First-principles data

SrLaAgZn intermetallic [P4mm, No. 99]
functional: r²SCAN
density of states at the Fermi level: 0.73 per eV per atom

MgPdPt [Pm]
functional: r²SCAN
N(E_F) including spin-orbit coupling: 0.41 per eV per atom

Y6AsTe2Se3 [C2/m]
functional: r²SCAN+rVV10
compression modulus: 76 GPa

ZrNi₂In₅ intermetallic [I4/mmm, No. 139]
functional: r²SCAN
real part of the relative permittivity at 633 nm: 3.2
ε″(633 nm): 25

NbIrSi (niobium iridium silicide) [Pnma, No. 62]
functional: r²SCAN
free-carrier plasma frequency: 1.85 eV
root mean square (RMS) electron velocity on the Fermi surface: 3.22 ×10⁵ m/s
ρλ: 47.7 ×10⁻¹⁶ Ω m²
minimum unscreened plasma frequency: 1.62 eV
largest intraband plasma frequency: 2.10 eV
resistivity–mean free path product along the best axis: 37.7 ×10⁻¹⁶ Ω m²

TlNiRhCl6 [P312]
functional: r²SCAN+U+rVV10
electron effective mass for density of states calculations: 3.5 mₑ
effective density of states for electrons at T = 300 K: 1.6e+20 cm⁻³
spacing of the two lowest conduction bands in the spin channel of the CBM: 0.00 eV
hole effective mass: 4.1 mₑ
hole density-of-states effective mass: 9.1 mₑ
effective valence band density of states (300 K): 6.9e+20 cm⁻³

Sr₆NiRu₂O₁₂ (strontium nickel ruthenium oxide) [C2/m, No. 12]
functional: r²SCAN+U
electron band mass: 38.00 mₑ

Rh₅Zn₄In intermetallic [P4/mmm, No. 123]
functional: r²SCAN
density of states at the Fermi level: 0.41 per eV per atom

Rb₂NaSc₃F₁₂ (rubidium sodium scandium fluoride) [R3̄m, No. 166]
functional: r²SCAN shifted to the HSE06 gap
refractive index at 589 nm (E ⊥ c): 1.40
refractive index along the c axis at 589 nm: 1.44

BaCaPdSi₃ (barium calcium palladium silicide) [Fmmm, No. 69]
functional: r²SCAN
nearest-neighbour bond length d(Pd–Si): 2.34 Å
nearest-neighbour Si–Si distance: 2.37 Å
nearest-neighbour bond length d(Ca–Si): 3.31 Å
nearest-neighbour bond length d(Ba–Pd): 3.35 Å

ScMgGaSn intermetallic [Pmmm, No. 47]
functional: r²SCAN
product of resistivity and electron mean free path along the least favourable axis: 13.2 ×10⁻¹⁶ Ω m²

PdPtZn intermetallic [Cmcm, No. 63]
functional: r²SCAN
theoretical band gap including spin-orbit coupling: 0.00 eV

FrCr(SeO₄)₂ [R3̄, No. 148]
functional: r²SCAN+U
μ_Cr: 2.44 Bohr magnetons

Na₄PbGe₂S₆ [C2, No. 5]
functional: r²SCAN shifted to the HSE06 gap + SOC
theoretical optical absorption onset relative to E_g: 0.22 eV
threshold energy for direct absorption of 10 per micrometer: 3.18 eV
α at 589 nm (direct transitions only): 0.00 per μm
ideal solar cell efficiency for a 0.5 μm thick absorber with direct absorption only: 7.4 %

ZnMnSnO4 [P4122]
functional: r²SCAN+U shifted to the HSE06 gap
theoretical optical absorption onset relative to E_g: 0.77 eV
threshold energy for direct absorption of 10 per micrometer: 4.35 eV
α at 589 nm (direct transitions only): 0.36 per μm
ideal solar cell efficiency for a 0.5 μm thick absorber with direct absorption only: 11.4 %

Co4InO8 [C2/m]
functional: r²SCAN+U
electron effective mass for density of states calculations: 5.8 mₑ
effective density of states for electrons at T = 300 K: 3.5e+20 cm⁻³
spacing of the two lowest conduction bands in the spin channel of the CBM: 0.24 eV
hole effective mass: 3.1 mₑ
hole density-of-states effective mass: 3.9 mₑ
effective valence band density of states (300 K): 1.9e+20 cm⁻³

Nb₃Mo intermetallic [Fm3̄m, No. 225]
functional: r²SCAN
free-carrier plasma frequency: 8.55 eV
root mean square (RMS) electron velocity on the Fermi surface: 6.75 ×10⁵ m/s
ρλ: 4.95 ×10⁻¹⁶ Ω m²

Cu₄TeSe₂S [I4̄, No. 82]
functional: r²SCAN
interband ε_2 at 3 eV: 2.2
interband ε_2 at 5 eV: 3.0

CsZnF4 [C2/c]
functional: r²SCAN
main component V_zz of the EFG tensor at Cs: -0.98 ×10²¹ V/m²
EFG asymmetry parameter η at the Cs site: 0.35
magnitude of the Cs quadrupole coupling constant: 0.082 MHz
highest zero-field quadrupole resonance frequency of the Cs nuclei: 0.017 MHz
main component V_zz of the EFG tensor at Zn: -2.45 ×10²¹ V/m²
EFG asymmetry parameter η at the Zn site: 0.56

ScZr₂NiCu₂Al₃ [Amm2, No. 38]
functional: r²SCAN
interband ε_2 at 3 eV: 13
interband ε_2 at 5 eV: 8.9

ScWN₃ (scandium tungsten nitride) [P2₁/m, No. 11]
functional: r²SCAN
C46: 27.5 GPa

Cu₁₅Au₄Ge (copper gold germanide) [P4/mmm, No. 123]
functional: r²SCAN
per-atom electron population of the occupied Ge(4p) states: 3.4
E_F-referenced center of mass of the occupied Ge 4p partial DOS: -4.36 eV

BaCaP4O12 [P21/c]
functional: r²SCAN
electron effective mass for density of states calculations: 0.53 mₑ
effective density of states for electrons at T = 300 K: 9.7e+18 cm⁻³
energy of the next conduction band above the lowest one: 0.52 eV
hole effective mass: 36 mₑ
hole density-of-states effective mass: 18 mₑ
effective valence band density of states (300 K): 2e+21 cm⁻³

Tl₃Mg₂NiF₉ (thallium magnesium nickel fluoride) [P3̄m1, No. 164]
functional: r²SCAN+U shifted to the HSE06 gap
threshold energy for direct absorption of 1 per micrometer: 4.96 eV
theoretical optical absorption onset relative to E_g: 0.08 eV
threshold energy for direct absorption of 10 per micrometer: 5.70 eV
α at 589 nm (direct transitions only): 0.00 per μm
ideal solar cell efficiency for a 0.5 μm thick absorber with direct absorption only: 0.0 %

Au₄GeBi₂ [P2₁/m, No. 11]
functional: r²SCAN
average atomic basin volume of gold from Bader analysis: 23.4 Å³
average atomic basin volume of germanium from Bader analysis: 16.9 Å³
average atomic basin volume of bismuth from Bader analysis: 25.2 Å³

Ca2MnIrO6 [P21/c]
functional: r²SCAN+U
net magnetization: 0.21 T
spin polarization P at the Fermi energy: 100 %

Cs₃AsSe₄ [Pnma, No. 62]
functional: r²SCAN+rVV10
theoretical E_g: 1.79 eV

Zr6NiAl2 [P-62m]
functional: r²SCAN
interband ε_2 at 3 eV: 15
interband ε_2 at 5 eV: 8.8

RuAs₄ (ruthenium arsenide) [P2₁/c, No. 14]
functional: r²SCAN
electron effective mass for density of states calculations: 0.84 mₑ
effective density of states for electrons at T = 300 K: 1.9e+19 cm⁻³
energy of the next conduction band above the lowest one: 0.54 eV
hole effective mass: 0.52 mₑ
hole density-of-states effective mass: 0.99 mₑ
effective valence band density of states (300 K): 2.5e+19 cm⁻³

ordered Mg₀.₅Zn₂.₅Ti₂ [P4/mmm, No. 123]
functional: r²SCAN
interband ε_2 at 0.5 eV: 42
interband ε_2 at 0.75 eV: 26
interband ε_2 at 1 eV: 30
interband ε_2 at 1.25 eV: 29
interband ε_2 at 1.5 eV: 26
interband ε_2 at 2 eV: 19

CaPbCu₂F₈ (calcium lead copper fluoride) [I4̄, No. 82]
functional: HSE
theoretical smallest direct gap: 4.21 eV
theoretical band gap including spin-orbit coupling: 4.10 eV

Na₃PuBr₆ (sodium plutonium bromide) [R3, No. 146]
functional: r²SCAN+U
energy above the convex hull: 6 meV/atom
density: 4.14 g/cm³